Calculated properties

formula & symmetry & case & functional & remark & result & experimental value \\
\hline
Fe2Co2PdNi & P4/mmm & - & MACE-MPA-0 (machine-learned potential) & - & Hill-averaged shear modulus G$_{H}$ 54.09 GPa; E$_{Hill}$ 146.5 GPa; C11 185.4 GPa; C12 166.8 GPa; C13 150.2 GPa; C33 202.1 GPa & - \\
PdPt$_{2}$Co$_{3}$ & P4/mmm & - & DFT-PBE & - & magnetic moment 1.1 μB/atom & - \\
TiHfO4 & Cmmm & - & B3PW91 & - & computed bandgap energy 3.9 eV & TiHfO4 (orthorhombic, Pbcn): optical gap 3.42 eV (film, as deposited, indirect allowed transition, XPS Hf:Ti 0.48:0.52, optical absorption) \\
SnCuO2 & P4mm & - & DFT (LDA) & without LO-TO splitting & ω$_{max}$(Γ) 573 cm^-1 & - \\
Al$_{2}$InAs$_{3}$ & Cm & constrained to the InAl$_{2}$P$_{3}$ lattice & DFT-PBE & - & hole effective mass (harmonic mean over directions) 0.280 m0 & - \\
ZrSiO$_{4}$ & Cmmm & - & DFT (LDA) & - & wavenumber of the lowest-lying optical phonon at the Brillouin zone centre (negative if imaginary) 128.5 cm^-1; average high-frequency dielectric constant 4.553; orientationally averaged refractive index in the long-wavelength limit 2.134 & ZrSiO4 (phase not stated): electronic permittivity 3.8 (from refractive index squared); ZrSiO4 (zircon, I41/amd): refractive index 1.95 (average value) \\
CuTi & R-3m & - & LDA (VWN) & - & DOS near E$_{F}$ (about ±0.2 eV) 1.081 states/eV per atom; average band velocity magnitude at E$_{F}$ 3.420 10⁵ m/s & - \\
TiV2NbO8 & Pmmm & +1.6% uniaxial strain along [100], other dimensions held & DFT-PBE & - & magnetic moment 0.2 μB/atom & - \\
HfZrO4 & P-4m2 & +1.5% biaxial strain in the (001) plane, other dimensions held & PET-OMat-S (machine-learned potential) & without LO-TO splitting & ω$_{max}$(Γ) 611 cm^-1 & - \\
Ge$_{9}$Si & R3m & (10-10) biaxial strain, ε = +1.5% & DFT-PBE & - & lattice parameter a 4.043 Å; cell length c 50.27 Å; mass density 4.722 g/cm³; avg. NN distance r$_{NN}$ 2.479 Å; d$_{min}$(Ge–first shell) 2.451 Å; maximum distance from Ge to its first-shell neighbors 2.526 Å & - \\
NbTaN$_{2}$ & Amm2 & - & DFT-PBE & doubtful: it includes the strain energy of another functional's geometry & formation energy per atom -1.2 eV atom⁻¹ & - \\
Cu$_{3}$NiPt$_{2}$ & P-3m1 & - & MACE-MPA-0 (machine-learned potential) & - & bulk modulus K 178 GPa & - \\